NaBiTeSe (R-3m) was studied in strained cells' stresses (r²SCAN+rVV10), where its longitudinal modulus, as AMSET was given it equals 66 GPa. V2O5 (divanadium pentoxide) (Cc) (temperature: 900, bands: hse06, carriers: electrons, doping: 19) was studied in strained cells' stresses (r²SCAN+rVV10), where its longitudinal modulus, as AMSET was given it equals 83 GPa. HgAsP (P4_12_12) (temperature: 600, bands: hse06, carriers: holes, doping: 19) was studied in strained cells' stresses (r²SCAN), where its longitudinal modulus, as AMSET was given it equals 88 GPa. Within strained cells' stresses (r²SCAN), In4S3 (indium sulfide) (Pnnm) (temperature: 600, bands: hse06, carriers: holes, doping: 19) is found to have a longitudinal modulus, as AMSET was given it of 53 GPa. Within strained cells' stresses (r²SCAN), Se2S (C2) is found to have a longitudinal modulus, as AMSET was given it of 22 GPa. BePo (beryllium polonide) (P6_3mc) (temperature: 300, bands: hse06, carriers: holes, doping: 19) was studied in strained cells' stresses (r²SCAN), where its longitudinal modulus, as AMSET was given it equals 96 GPa. Within strained cells' stresses (r²SCAN), MgZn4O5 (magnesium zinc oxide) (P3m1) is found to have a longitudinal modulus, as AMSET was given it of 203 GPa. Within strained cells' stresses (r²SCAN), stannite Cu2CdSiTe4 (I-42m) (temperature: 600, bands: hse06, carriers: electrons, doping: 19) is found to have a longitudinal modulus, as AMSET was given it of 85 GPa. orthorhombic Bi2MoO6 (temperature: 900, bands: hse06, carriers: electrons, doping: 19) was studied in strained cells' stresses (r²SCAN), where its longitudinal modulus, as AMSET was given it equals 107 GPa. Within strained cells' stresses (r²SCAN), CuAu-ordered copper indium disulfide (P-4m2) is found to have a longitudinal modulus, as AMSET was given it of 110 GPa. In2S3 (diindium trisulfide) (R-3c) was studied in strained cells' stresses (r²SCAN), where its longitudinal modulus, as AMSET was given it equals 120 GPa. Within strained cells' stresses (r²SCAN+rVV10), PbSnGe2Te4 (R3m) (temperature: 900, bands: hse06, carriers: electrons, doping: 19) is found to have a longitudinal modulus, as AMSET was given it of 65 GPa.